hexagonal osmium (Os) in P6_3/mmc, no. 194 by LAK (remark: doubtful) → density of electronic states g(E) within roughly 0.4 eV on either side of the Fermi level 0.539 states/eV per atom
tetragonal nonacobalt octasulfide (Co9S8) in I4/mmm, no. 139, copper replacing cobalt (6-fold site), 1 in 18 by r²SCAN → density of electronic states g(E) within roughly 0.4 eV on either side of the Fermi level 0.505 states/eV per atom
InNbSe2Te2 in P2/m, I substituting for Te, 25% I by PBE+D3(BJ) → density of electronic states g(E) within roughly 0.4 eV on either side of the Fermi level 0.448 states/eV per atom
monoclinic Hf2SSeTe2 in Cm, no. 8, neutral sulfur-site vacancy (site 1 of 2), 24-atom cell by PBE+D3(BJ) → density of electronic states g(E) within roughly 0.4 eV on either side of the Fermi level 0.387 states/eV per atom
AuInO2 in R-3m, neutral Au-on-In antisite, 28-atom cell by LDA → density of electronic states g(E) within roughly 0.4 eV on either side of the Fermi level 0.290 states/eV per atom
trigonal CuPtCo in P3m1, no. 156 by PBEsol → density of electronic states g(E) within roughly 0.4 eV on either side of the Fermi level 0.979 states/eV per atom, spin polarization near the Fermi level -62.81 %, largest local magnetic moment (spin contribution) 1.744 μB
trigonal NbTaC in P3m1, no. 156, lead replacing tantalum, 11.1% Pb by PBEsol → density of electronic states g(E) within roughly 0.4 eV on either side of the Fermi level 0.377 states/eV per atom
η-Hf3N2 by PBEsol → density of electronic states g(E) within roughly 0.4 eV on either side of the Fermi level 0.397 states/eV per atom
SnSi4C3Ge2 in P3m1 by PBEsol → density of electronic states g(E) within roughly 0.4 eV on either side of the Fermi level 0.168 states/eV per atom
cubic NbSrKPO6 in F-43m, no. 216, neutral interstitial hydrogen atom, 40-atom cell by WC → density of electronic states g(E) within roughly 0.4 eV on either side of the Fermi level 0.311 states/eV per atom
TiMoS2Te2 in P-6m2, Nb substituting for Mo, 25% Nb by LDA → density of electronic states g(E) within roughly 0.4 eV on either side of the Fermi level 0.697 states/eV per atom, total magnetization of the cell 0.005 μB, largest local magnetic moment (spin contribution) 0.001 μB
hexagonal MoTaS2Se2 in P-6m2, no. 187 by LDA (remark: doubtful) → density of electronic states g(E) within roughly 0.4 eV on either side of the Fermi level 0.395 states/eV per atom